Simulation summary

We ran SCAN on Ba_i^× in β-BaFe2S4 (28-site supercell) (remark: doubtful: the moment doesn't fit the electron count, so bands are partly filled on this k-mesh) and found that its net magnetic moment of the simulation cell (spin only) is 1.784 μ_B and its maximum atom-resolved spin moment is 3.135 μ_B.

When the chalcopyrite copper indium telluride(110) surface (8.7 Å thick layer) is calculated with GGA-PBEsol, the valence band maximum below the vacuum level is 4.7 eV.